Simulation summary

Q: What does MACE-MPA-0 (machine-learned potential) give for NbPF (space group Cmmm, No. 65) (remark: doubtful: it relaxed to a cell whose proportions differ from the given one's by over 8%)?
A: The cell volume per atom is 16.6 Å3/atom.